[HSE06+D3(BJ)] monoclinic Hf₅S₆Se₂Te₂ [Cm, No. 8]: calculated widest band gap in the vicinity of the Fermi level = 0.487 eV, calculated energy of the lowest unoccupied state relative to the highest occupied state = 0.487 eV